Computed values

Formula & Case & Theory & Remark & net areal density of Mo atoms added per cycle at 400 °C [atoms/nm²] \\
\hline
thermal atomic layer deposition of Mo on Mo(110) from Mo(CH2CHCH2)4 and H2O, with Mo(CH2CHCH2)4 dosed first & doses: 10 Pa for 2 s then 100 Pa for 10 s, with 5 s purges & a mean-field microkinetic model on rev-vdW-DF2 (worse than guessing on published processes) & this model missed its lab check; the precursor already loosens a ligand as it lands; the model has no sink for the precursor's carbon, so any that stays limits growth; saturation is unsure, as dense layers rebuild the surface; self-limited growth, with solid MoC favoured & 0.30 \\